First-principles data

Compound	Symmetry	Method	Bulk modulus K [GPa]
InGa2Al2Sb5	#160	MACE-MPA-0 (machine-learned potential)	48